Within HSE06, Hf₂CuAl (Pmmm) is found to have a calculated band gap of 0.00 eV.
Sc₂PdRh (P4/mmm) was studied in rMS-RPBEl, where its calculated band gap equals 0.00 eV.
ScCdPd₄ (F-43m) was studied in WC, where its calculated band gap equals 0.00 eV.
Within HSE06+D3(BJ), TiSTe (P-6m2) (at 6 GPa) is found to have a calculated band gap of 0.00 eV.